DFT results

Mn_3 on clean Ta-terminated θ-TaN(0001), lowest-energy geometry found, no chemical reaction with the support | RPBE (remark: the same calculation in r2SCAN+rVV10 missed its lab check) | average adatom–adatom binding energy per atom of the cluster, isolated-adatom reference (positive = attractive) 0.16 eV | ΔE for detaching one adatom to infinite separation on the surface 0.62 eV | Eb/n relative to isolated gas-phase atoms (positive = bound) 3.18 eV
Bi cluster with 6 atoms on a free-standing MoS₂ single layer containing V_S at one in 16 top S sites, lowest-energy geometry found, no chemical reaction with the support | r2SCAN+rVV10 (remark: this method missed its lab check; each separated part has a vacancy of its own) | average adatom–adatom binding energy per atom of the cluster, isolated-adatom reference (positive = attractive) -0.57 eV | ΔE for detaching one adatom to infinite separation on the surface -0.41 eV | splitting energy into 4-atom + 2-atom adsorbed clusters 1.17 eV | splitting energy into 3-atom + 3-atom adsorbed clusters 1.87 eV
3-atom Al cluster on bare C54-TiSi₂(001), lowest-energy geometry found, no chemical reaction with the support | RPBE (remark: the same calculation in r2SCAN+rVV10 missed its lab check; rests on an intact structure that is metastable against reacting with the surface; the thin slab distorts; the surface is metastable, as it has a lower form) | average adatom–adatom binding energy per atom of the cluster, isolated-adatom reference (positive = attractive) 0.38 eV | ΔE for detaching one adatom to infinite separation on the surface 0.51 eV
a 6-atom Ti cluster on bare Si(100), with buckled dimers (p(2×2)), lowest form found, unreacted with the surface | rev-vdW-DF2 (remark: the same calculation in r2SCAN+rVV10 missed its lab check; an atom lies within the surface; the intact adatom is only metastable; a larger cell may hold a lower, longer shape; rests on an intact structure that is metastable against reacting with the surface; the flat form isn't level) | average adatom–adatom binding energy per atom of the cluster, isolated-adatom reference (positive = attractive) -0.10 eV | ΔE for detaching one adatom to infinite separation on the surface -0.16 eV
Fe_2 cluster on the clean RuAl(110) surface, lowest-energy geometry found, no chemical reaction with the support | r2SCAN+rVV10 (remark: this method missed its lab check; the program warned about an electronic state; the slab's magnetism may be an artefact; its magnetic state differs between methods) | average adatom–adatom binding energy per atom of the cluster, isolated-adatom reference (positive = attractive) 0.07 eV | ΔE for detaching one adatom to infinite separation on the surface 0.14 eV | per-atom energy with the bulk metal as zero 0.65 eV | Eb/n relative to isolated gas-phase atoms (positive = bound) 4.23 eV
Au_3/(2×1)-O/Mo(110) (θ_O = 0.5 ML, O at 3-fold hollow sites), lowest-energy geometry found, no chemical reaction with the support | r2SCAN+rVV10 (remark: this method missed its lab check) | average adatom–adatom binding energy per atom of the cluster, isolated-adatom reference (positive = attractive) 0.18 eV | ΔE for detaching one adatom to infinite separation on the surface 0.35 eV | per-atom energy with the bulk metal as zero 0.30 eV | Eb/n relative to isolated gas-phase atoms (positive = bound) 3.52 eV
cluster of 2 Ti atoms on a single layer of 1T-PtSe₂, lowest-energy configuration found, surface reaction allowed | rev-vdW-DF2 (remark: the same calculation in r2SCAN+rVV10 missed its lab check; an atom lies within the surface; it reacts with the surface, and a lower structure may well be missing) | average adatom–adatom binding energy per atom of the cluster, isolated-adatom reference (positive = attractive) 0.11 eV | per-atom energy with the bulk metal as zero -0.74 eV | Eb/n relative to isolated gas-phase atoms (positive = bound) 6.12 eV
adsorbed Sb2 cluster on an α-cristobalite SiO₂(101) slab with areal densities of 2.4 nm⁻² for OSi(CH3)3 and 2.4 nm⁻² for OH, lowest-energy geometry found, no chemical reaction with the support | rev-vdW-DF2 (remark: the same calculation in r2SCAN+rVV10 missed its lab check; an atom lies within the surface; may include a change of the surface itself; includes the cost of raising sunken adatoms to the surface) | average adatom–adatom binding energy per atom of the cluster, isolated-adatom reference (positive = attractive) 1.56 eV | ΔE for detaching one adatom to infinite separation on the surface 3.12 eV
4-atom zinc cluster on the (110) surface of tantalum, lowest-energy geometry found, no chemical reaction with the support | RPBE (remark: the same calculation in r2SCAN+rVV10 missed its lab check) | average adatom–adatom binding energy per atom of the cluster, isolated-adatom reference (positive = attractive) 0.02 eV | ΔE for detaching one adatom to infinite separation on the surface 0.06 eV | per-atom energy with the bulk metal as zero -0.46 eV | Eb/n relative to isolated gas-phase atoms (positive = bound) 1.20 eV | splitting energy into 2-atom + 2-atom adsorbed clusters 0.13 eV
Fe_2 cluster on the clean TaC(100) surface, lowest-energy geometry found, no chemical reaction with the support | r2SCAN+rVV10 (remark: this method missed its lab check) | average adatom–adatom binding energy per atom of the cluster, isolated-adatom reference (positive = attractive) 0.35 eV | ΔE for detaching one adatom to infinite separation on the surface 0.71 eV | per-atom energy with the bulk metal as zero 1.34 eV | Eb/n relative to isolated gas-phase atoms (positive = bound) 3.55 eV
4-atom platinum cluster on the (111) surface of rhodium, lowest-energy geometry found, no chemical reaction with the support | r2SCAN+rVV10 (remark: this method missed its lab check; a larger cell may hold a lower, longer shape; the program warned about an electronic state; the slab's magnetism may be an artefact) | average adatom–adatom binding energy per atom of the cluster, isolated-adatom reference (positive = attractive) 0.46 eV | ΔE for detaching one adatom to infinite separation on the surface 0.48 eV | per-atom energy with the bulk metal as zero 0.70 eV | Eb/n relative to isolated gas-phase atoms (positive = bound) 5.41 eV | splitting energy into 2-atom + 2-atom adsorbed clusters 0.99 eV
a 5-atom Mo cluster on bare hexagonal La2O3(0001), lowest form found, unreacted with the surface | PBEsol (remark: the same calculation in r2SCAN+rVV10 missed its lab check) | average adatom–adatom binding energy per atom of the cluster, isolated-adatom reference (positive = attractive) 3.36 eV | per-atom energy with the bulk metal as zero 2.62 eV | Eb/n relative to isolated gas-phase atoms (positive = bound) 4.50 eV | splitting energy into 3-atom + 2-atom adsorbed clusters 3.18 eV
a 5-atom Mn cluster on monolayer MoSe2, lowest form found, unreacted with the surface | rev-vdW-DF2 (remark: the same calculation in r2SCAN+rVV10 missed its lab check; rests on an intact structure that is metastable against reacting with the surface; its magnetic state differs between methods) | average adatom–adatom binding energy per atom of the cluster, isolated-adatom reference (positive = attractive) 1.11 eV | ΔE for detaching one adatom to infinite separation on the surface 1.87 eV | Eb/n relative to isolated gas-phase atoms (positive = bound) 1.84 eV | splitting energy into 3-atom + 2-atom adsorbed clusters 2.44 eV
adsorbed zinc cluster of 3 atoms on single-layer WS₂, lowest-energy geometry found, no chemical reaction with the support | PBEsol (remark: the same calculation in r2SCAN+rVV10 missed its lab check) | average adatom–adatom binding energy per atom of the cluster, isolated-adatom reference (positive = attractive) 0.29 eV | ΔE for detaching one adatom to infinite separation on the surface 0.61 eV | per-atom energy with the bulk metal as zero 1.18 eV | Eb/n relative to isolated gas-phase atoms (positive = bound) 0.40 eV
a 4-atom Bi cluster on 4H-SiC(0001), with one H on each top Si atom, lowest form found, unreacted with the surface | rev-vdW-DF2 (remark: the same calculation in r2SCAN+rVV10 missed its lab check; rests on an intact structure that is metastable against reacting with the surface) | average adatom–adatom binding energy per atom of the cluster, isolated-adatom reference (positive = attractive) 2.18 eV | ΔE for detaching one adatom to infinite separation on the surface 3.61 eV
4-atom Au cluster on the β-Si₃N₄(101̄0) surface terminated by 4.5 NH₂ and 4.5 NH per nm², lowest-energy geometry found, no chemical reaction with the support | r2SCAN+rVV10 (remark: this method missed its lab check; may include a change of the surface itself) | average adatom–adatom binding energy per atom of the cluster, isolated-adatom reference (positive = attractive) 1.35 eV | ΔE for detaching one adatom to infinite separation on the surface 2.01 eV | per-atom energy with the bulk metal as zero 1.09 eV | Eb/n relative to isolated gas-phase atoms (positive = bound) 2.73 eV | splitting energy into 2-atom + 2-atom adsorbed clusters 0.19 eV